DFT results

the study of doping limits (r2SCAN, against HSE06's band edges) predicts that tetragonal LiBS2 in #122 has an n-type pinning energy below the CBM of 1.27 eV and a Fermi-level limit for hole doping, measured upward from the top of the valence band of -0.11 eV. r²SCAN predicts that Zr2IrAl3 in R-3m has a modulus of rigidity (G) of 99 GPa and a Young's modulus (Y) of 245 GPa. r²SCAN predicts that interstitial Cl in ScHf5N6 in C2/m (remark: with one N atom pushed out of its site, with the framework broken) has a Cl–host binding energy for a single guest atom of -6.75 eV. the study of doping limits (r2SCAN+rVV10, against HSE06's band edges) predicts that Sb2Te2S in R-3m has an n-type pinning energy below the CBM of 0.04 eV and a Fermi-level limit for hole doping, measured upward from the top of the valence band of -0.37 eV. r²SCAN predicts that triclinic Ag16Cu8ReP7Se32 in #1 has a modulus of rigidity (G) of 15 GPa and a Young's modulus (Y) of 39 GPa. r2SCAN+rVV10 predicts that the triclinic ZrSn2F8(001) surface in #2 has an E_surf of 0.15 J/m^2. HSE predicts that rhombohedral Sr2ZrSn(BO3)4 in #148 has a computed band gap with SOC of 5.83 eV, a density ρ of 4.26 g/cm3 and an energy relative to competing phases of 1 meV per atom. HSE06+D3 predicts that ZnIn2GeN4 in Pc has a ΔE_f of -0.17 eV per atom. HSE gives CaBe2N2 in I4/mcm a computed minimum direct band gap of 3.83 eV. r²SCAN predicts that tetragonal RbCuSn3 in #107 has a ΔE_f of -0.12 eV per atom. r²SCAN gives triclinic NaNi3O4 in #2 an average volume per atom of 9.2 Å3/atom. RPBE gives the trigonal LaAl2Si2(0001) surface in #164 (slab: large) a RPBE-calculated chlorine adsorption energy ΔE_Cl* of -1.385 eV. HSE gives rhombohedral HgInPTe in #160 a computed minimum direct band gap of 0.13 eV. r2SCAN+rVV10 predicts that a (101) slab of neighborite (NaMgF3) has an E_surf of 0.79 J/m^2. DFT-LDA predicts that orthorhombic ZrMoSi in #62 has a bulk modulus of 200 GPa. an optimally tuned hybrid (PBE-based) gives InGaS3 in Cmc21 a tuned amount of Fock exchange in the short range of 26.6 % and a second central moment of the Wannier function used in the tuning procedure of 2.34 Å².